Simulation summary

PET-OMat-S (machine-learned potential) predicts that hexagonal delafossite copper scandium oxide ((0001)-plane biaxial strain: -3%) has an E(ε) − E(0) of 17.09 meV atom⁻¹ and a mean in-plane stress (negative in compression) of -7.276 GPa.

PBE+D3(BJ) gives CuSnO2 (space group P4mm) (-2% [100] uniaxial strain) (remark: doubtful) an E(ε) − E(0) of 2.479 meV atom⁻¹.